Task: estimate the r2SCAN meta-GGA result for the point defect Nb_W⁰ in TiNbW2Al12 (Pmmm, #47) (32-atom cell).
Answer: average outward breathing displacement of the defect's nearest neighbours 0.013 Å and largest displacement of a host atom 0.022 Å

Task: estimate the r2SCAN meta-GGA result for MoPt3 (I4/mmm).
Answer: lattice constant a 3.883 Å and cell length c 8.067 Å